DFT results

crystal & space group & method & result \\
\hline
ZnHfO3 & R-3 & DFT-r2SCAN & heat of formation -2.82 eV/atom \\
CaI2 & P-3m1 & vdW-DF3-opt2 & exfoliation energy per unit area 12.2 meV Å⁻²; monolayer ionization potential 6.79 eV; total magnetic moment per area of an isolated single layer 0 μB per nm²; calculated offset of the lowest direct gap above the band gap E_g in a free-standing single layer 0.64 eV; calculated ΔE_g (free-standing 1L − bulk) 0.42 eV \\